1. TbFeB (Pnma): DFT (r2SCAN) incompressibility 94 GPa
2. Nb2SbS10 (P21212): r²SCAN+D4 incompressibility 12 GPa
3. orthorhombic TaLaO₄: DFT (r2SCAN) incompressibility 140 GPa
4. BeLiP (P4/nmm): DFT (r2SCAN) incompressibility 64 GPa
5. VSiO₄ (I4₁/amd): DFT (r2SCAN) incompressibility 225 GPa
6. RuCr₈ (R3̄): DFT (r2SCAN) incompressibility 128 GPa
7. CdCaSr (P4/nmm): r²SCAN+rVV10 incompressibility 23 GPa
8. Al₂Cu₄Mg₃ (C2/m): DFT (r2SCAN) incompressibility 97 GPa
9. Al₂Te₂Se (Imm2): r²SCAN+rVV10 incompressibility 30 GPa
10. ordered CdSe₀.₂₅S₀.₇₅ (R3m): DFT (r2SCAN) incompressibility 58 GPa
11. Ni₅Sc₁₂Sb (Immm): DFT (r2SCAN) incompressibility 80 GPa
12. BeZn₂O₃ (Imm2): r²SCAN+rVV10 incompressibility 171 GPa
13. Pd₄GeSb (Pnma): DFT (r2SCAN) incompressibility 140 GPa
14. OsBaRb₂O₆ (R3̄): DFT (r2SCAN) incompressibility 63 GPa
15. YSbSe₃ (P2₁/m): DFT (r2SCAN) incompressibility 22 GPa
16. wadeite-type ZrRb₂Si₃O₉: DFT (r2SCAN) incompressibility 69 GPa
17. MoInO₄ (Cmmm): r²SCAN+U incompressibility 209 GPa
18. ZnCu₂SiSe₂S₂ (C2): DFT (r2SCAN) incompressibility 78 GPa
19. WSrN₃ (P2₁/c): r²SCAN+rVV10 incompressibility 57 GPa
20. Ag₄Pt (R3̄m): DFT (r2SCAN) incompressibility 131 GPa
21. Mn₅Ge (Cmmm): DFT (r2SCAN) incompressibility 72 GPa
22. Ag2ZnSiS4 (Pc): r²SCAN+rVV10 incompressibility 71 GPa
23. In₂MgS₄ (Fd3̄m): r²SCAN+rVV10 incompressibility 75 GPa
24. inverse spinel Ga₂NiO₄ (Imma): DFT (r2SCAN) incompressibility 213 GPa
25. spinel Cr₂CdO₄: r²SCAN+U incompressibility 186 GPa
26. Zn₂LiF₅ (C2/c): DFT (r2SCAN) incompressibility 74 GPa
27. In₄Se₃S₂ (C2/m): r²SCAN+rVV10 incompressibility 51 GPa
28. Al₂C₃N₆ (R3̄c): r²SCAN+rVV10 incompressibility 114 GPa
29. V₃TaO₆ (R3): r²SCAN+U incompressibility 187 GPa
30. Sn₄Pd₂Pr (Cmcm): r²SCAN+rVV10 incompressibility 90 GPa
31. SnAlCuSe₄ (I4̄): r²SCAN+rVV10 incompressibility 42 GPa
32. CdAg (Pm3̄m): DFT (r2SCAN) incompressibility 88 GPa